{"formula": "cubic cobalt aluminide (CoAl)", "sg": "No. 221", "case": "randomly placed Co vacancies, Co-site fraction 12%, overall site fraction 6.1/100", "xc": "DFT-PBEsol", "d_min(Co–Co) [angstrom]": 2.67, "closest Co···Al contact [angstrom]": 2.37, "d_min(Al–Al) [angstrom]": 2.63}
{"formula": "orthorhombic TaNi2Te2", "sg": "No. 62", "case": "r2SCAN-optimized geometry with lattice parameters b < a < c", "xc": "DFT-r2SCAN", "remark": "without dispersion, so weakly bound layers or chains may lie too far apart", "Sharvin conductance per unit area through the (001) plane [×10¹⁵ S/m²]": 0.0539, "Sharvin conductance per unit area through the (100) plane [×10¹⁵ S/m²]": 0.399, "Sharvin conductance per unit area through the (010) plane [×10¹⁵ S/m²]": 0.406, "Sharvin conductance per unit area through the (110) plane [×10¹⁵ S/m²]": 0.410, "Sharvin conductance per unit area through the (101) plane [×10¹⁵ S/m²]": 0.376, "Sharvin conductance per unit area through the (011) plane [×10¹⁵ S/m²]": 0.399}
{"formula": "the transition state of the gas-phase protolysis HfCl4 + HI → HfCl3I + HCl", "case": "singlet path", "xc": "ωB97X-D3(BJ)", "r(H–Cl) for the bond being formed [angstrom]": 1.58, "Mayer bond order of the incipient H···Cl bond": 0.41}
{"formula": "Ni single atom + V_Se(top) in free-standing 1H-WSe2 monolayer", "case": "landing site for approach from below", "xc": "r2SCAN+rVV10", "remark": "this method missed its lab check", "z − z_mid, with z_mid the mid-plane of the sheet [angstrom]": -2.56}